{"compound": "Hf2SnS3Se3", "system": "two-dimensional crystal", "method": "PET-OMAD-S (machine-learned potential)", "alloy formation energy referenced to the corresponding SnSSe and HfSSe sheets [meV atom⁻¹]": 46.72}
{"compound": "HfSn2S3Se3", "system": "two-dimensional crystal", "method": "PBEsol", "alloy formation energy referenced to the corresponding SnSSe and HfSSe sheets [meV atom⁻¹]": 20.70}